Computed values

| Compound | Symmetry | Theory | Volume [Å³ per atom] |
|---|---|---|---|
| Sr₂AlSn₃ | Cm | r²SCAN | 29.5 |
| cubic perovskite barium zirconium sulfide | - | r2SCAN+rVV10 | 25.2 |